DFT results

MgWPt₂ (space group No. 123), Ag substitutional on Mg (Ag_Mg), 1 of 8 replaced / r2SCAN-L (remark: doubtful: it includes the strain energy of another functional's geometry) / energy of substitution 0.94 eV
Cs3As2Cl9 (space group P-3m1), Ba substituting for Cs (site 2 of 2), 1 in 6 / hybrid DFT (HSE06) / energy of substitution -1.07 eV
Mg₇Ga₄ (space group No. 187), Pb substitutional on Ga (Pb_Ga) (11-fold site), 1 of 12 replaced / PET-OMat-S (machine-learned potential) / energy of substitution 0.42 eV
ordered Cd₀.₅Zn₀.₅Se₀.₂₅Te₀.₇₅ (space group No. 156), Bi substitutional on Te (Bi_Te) (site 2 of 3), 1 of 12 replaced / PET-OMat-S (machine-learned potential) / energy of substitution 1.75 eV
SnGe₂STe₂ (space group No. 156), Al substitutional on Ge (Al_Ge) (next to 3 S and 3 Te), 1 of 8 replaced / N12 / energy of substitution -0.02 eV
ordered Cd₀.₂₅Hg₀.₂₅Zn₀.₅Te (space group No. 8), Ga substitutional on Hg (Ga_Hg), 1 of 4 replaced / PET-OMAD-S (machine-learned potential) / energy of substitution -0.07 eV
Sc₂ZnO₄ (space group No. 160), S substitutional on O (S_O) (site 2 of 4), 1 of 16 replaced / DFT (LDA) (remark: doubtful: it includes the strain energy of another functional's geometry) / energy of substitution 3.99 eV
tetragonal BaO₂, Zr substitutional on Ba (Zr_Ba), 1 of 16 replaced / DFT (r2SCAN) (remark: doubtful: the cells may differ in a second way, such as a distortion that only some of them made, so their differences needn't come from the stated change) / energy of substitution -1.75 eV
V2PdCu (space group P4/mmm), Ag substituting for Cu, 1 in 8 / DFT (r2SCAN) / energy of substitution 0.92 eV
Pb₃Ga₃Ge₂SbO₁₄ (space group No. 150), Sc substitutional on Pb (Sc_Pb), 1 of 6 replaced / PET-OMat-S (machine-learned potential) / energy of substitution -4.22 eV
chalcopyrite CuBS₂, Hg substitutional on Cu (Hg_Cu), 1 of 8 replaced / PET-OMat-S (machine-learned potential) / energy of substitution 2.36 eV
In4Sn (space group C2/m), Al substituting for Sn, 1 in 6 / DFT (r2SCAN) / energy of substitution 0.14 eV
HfPtNi₄ (space group No. 216), Au substitutional on Pt (Au_Pt), 1 of 4 replaced / DFT (r2SCAN) / energy of substitution 0.49 eV
wurtzite CdTe (space group P63mc), V substituting for Cd, 1 in 18 / SevenNet-0 (machine-learned potential) / energy of substitution 0.92 eV
Sc₈C₃O (space group No. 166), Ta substitutional on Sc (Ta_Sc) (next to 3 C), 1 of 16 replaced / PET-OMAD-S (machine-learned potential) / energy of substitution -0.26 eV
In₆AlAs₄Sb₃ (space group No. 8), Mg substitutional on In (Mg_In) (site 3 of 6), 1 of 18 replaced / r2SCAN+rVV10 / energy of substitution -0.08 eV
alpha-GaN, Mo substitutional on Ga (Mo_Ga), 1 of 18 replaced / r2SCAN+rVV10 / energy of substitution 3.86 eV
Ta5As2P3 (space group P-6m2), Sb substituting for P (site 2 of 2), 1 in 9 / GAM (remark: doubtful: it includes the strain energy of another functional's geometry) / energy of substitution 2.84 eV
MgCu₂In (space group No. 194), Ni substitutional on Cu (Ni_Cu), 1 of 12 replaced / MACE-MPA-0 (machine-learned potential) / energy of substitution -0.23 eV
Mn₅Ir (space group No. 189), Zn substitutional on Mn (Zn_Mn) (next to 2 Ir and 10 Mn), 1 of 30 replaced / PET-OMat-S (machine-learned potential) / energy of substitution 0.57 eV
ordered In₀.₈₇₅Ga₀.₁₂₅As₀.₇₅Sb₀.₂₅ (space group No. 6), Hg substitutional on In (Hg_In) (site 6 of 7), 1 of 14 replaced / vdW-DF2 (remark: doubtful: it includes the strain energy of another functional's geometry) / energy of substitution 1.45 eV
Nb₅Si₃ (space group No. 69), Sb substitutional on Si (Sb_Si) (site 3 of 3), 1 of 12 replaced / vdW-DF2 / energy of substitution 2.75 eV
TiMoSiGe (space group No. 25), Al substitutional on Ge (Al_Ge), 1 of 8 replaced / DFT-PBEsol / energy of substitution 0.28 eV
ZnInAlTe₄ (space group No. 82), Pb substitutional on In (Pb_In), 1 of 8 replaced / DFT (r2SCAN) / energy of substitution 1.13 eV